Calculated properties

When LiBa5Nb4O15 (R-3m, No. 166) is calculated with DFT-r2SCAN, the total magnetic moment per atom is 0.0 μB per atom.